Computed values

Calculations on orthorhombic B4P3N [Imm2, #44] (+3% (010) biaxial strain, out-of-plane dimension fixed) with LDA yield an energy relative to the unstrained cell of 44.56 meV/atom and a mean in-plane stress, positive in tension of 15.95 GPa.
Calculations on hexagonal TiNiP [P-6m2, #187] with r2SCAN yield a volume of 13.1 Å³/atom.
With PBEsol, we obtain for tetragonal HgGaS2 [I4/mcm, #140] (constrained to the InGaS2 lattice) (remark: without LO-TO splitting) a top optical phonon of 340 cm-1.
With PBEsol, we obtain for tetragonal Hf4PtCu [P4/mmm, #123] a bulk modulus of 146 GPa.
Calculations on monoclinic In2Sc3P3N2 [C2/m, #12] with PET-OMAD-S (machine-learned potential) yield a shear modulus (Hill average) of 48.06 GPa, a Young's modulus (Hill average) of 121.2 GPa, a highest zone-centre vibration of the computed cell of 434.0 cm⁻¹, a Poisson's ratio (Hill average) of 0.261, a longitudinal speed of sound in a polycrystal of 5.548 km/s and a transverse speed of sound in a polycrystal of 3.155 km/s.
With optB88-vdW, we obtain for orthorhombic MoPt2 [Immm, #71] (-3% uniaxial strain parallel to [010]) a lowest optical phonon at the zone centre (negative if imaginary) of 113.8 cm⁻¹.
With LDA, we obtain for monoclinic BeCd2Te3 [Cc, #9] a volume of 28.7 Å³/atom.
With r2SCAN, we obtain for tetragonal Ag2ScInS4 [I-4, #82] (+3.6% [001]/[100] shear strain) a static permittivity of 9.2.
Calculations on Pt2Si [I4/mmm] (-1.2% biaxial strain in the (100) plane) with BLYP yield a density of states within about 0.2 eV of the Fermi level of 0.258 states/eV per atom, a mean Fermi velocity of 10.50 10⁵ m/s, an energy relative to the unstrained cell of 2.177 meV/atom and a mean in-plane stress, positive in tension of -1.783 GPa.
Calculations on anti-Ruddlesden–Popper Ca4Bi2O with HSE06 yield a calculated smallest direct gap of 1.811 eV.
With AM05, we obtain for tetragonal HfTiMnNi [P4mm, #99] a density of states within about 0.2 eV of the Fermi level of 0.759 states/eV per atom and a mean Fermi velocity of 3.205 10⁵ m/s.
With PBEsol, we obtain for tetragonal ZrAu [P4/mmm, #123] (constrained to the TiAu lattice) a phonon-limited resistivity at 300 K of 8.4 μΩ cm.
With PET-MAD-S 1.6+D3(BJ) (machine-learned potential), we obtain for tetragonal AgCuCdGeS4 [I-4, #82] a lowest optical phonon at the zone centre (negative if imaginary) of 39.92 cm⁻¹, a mean lattice thermal conductivity at 300 K of 1.064 W/(m K), a lattice thermal conductivity across the c axis at 300 K of 1.165 W/(m K), a lattice thermal conductivity along the c axis at 300 K of 0.863 W/(m K) and a mean lattice thermal conductivity at 300 K with a single isotope of each element of 1.069 W/(m K).
With r2SCAN, we obtain for cubic K2LaRuO6 [Fm-3m, #225] a calculated band gap of 0.00 eV.
Calculations on rhombohedral TaMo4 [R-3m, #166] with r2SCAN (remark: without LO-TO splitting) yield a top optical phonon of 247 cm-1.
With PBEsol, we obtain for Ti6O [P-31m] (+2% uniaxial strain along [11-20], other dimensions held) a lowest optical phonon at the zone centre (negative if imaginary) of 143.5 cm⁻¹.